Calculated properties

Task: estimate the r2SCAN + transition-state theory with r2SCAN vibrations result for orthorhombic PdSi [No. 62] (0.2 at% Pd above stoichiometry) (remark: this method missed its lab check on diffusion in compounds; a lower path may exist).
Answer: local Arrhenius slope −k_B ∂ln D/∂(1/T) at 300 °C for net-transport, non-tracer D of Pd along c 1.28 eV, log₁₀(D_c / cm² s⁻¹) for net Pd transport at 100 °C (non-tracer) -23.4, log₁₀(D_c / cm² s⁻¹) for net Pd transport at 300 °C (non-tracer) -17.4, log₁₀(D_c / cm² s⁻¹) for net Pd transport at 400 °C (non-tracer) -15.7, Arrhenius pre-exponential term for net Pd transport diffusivity along [001], not tracer diffusivity 8e-07 cm²/s and ΔV* for Pd diffusion ∥ c (net transport, not tracer) -0.59 atomic volumes

Task: estimate the r2SCAN + transition-state theory with r2SCAN vibrations result for hexagonal Pd2Si [No. 189] (0.2 at% Si above stoichiometry) (remark: this method missed its lab check on diffusion in compounds; the crystal distorts easily, so it may depend on the cell; a lower path may exist).
Answer: local Arrhenius slope −k_B ∂ln D/∂(1/T) at 300 °C for net-transport, non-tracer D of Pd within the basal plane 1.25 eV and basal-plane activation volume ΔV* of the net-transport diffusion coefficient of Pd (not the tracer coefficient) 0.50 atomic volumes

Q: What does PBEsol + transition-state theory with r2SCAN vibrations give for Pd2Al3 [P-3m1] (0.2 at.% excess Pd) (remark: the same calculation in r2SCAN missed its lab check on diffusion in compounds; a lower path may exist)?
A: The local Arrhenius slope −k_B ∂ln D/∂(1/T) at 300 °C for net-transport, non-tracer D of Pd within the basal plane is 2.10 eV, the log10 of the mass-transport (not tracer) diffusion coefficient of Pd in cm²/s at 100 °C in the basal plane is -31.0, the log10 of the mass-transport (not tracer) diffusion coefficient of Pd in cm²/s at 300 °C in the basal plane is -21.1 and the log10 of the mass-transport (not tracer) diffusion coefficient of Pd in cm²/s at 400 °C in the basal plane is -18.3.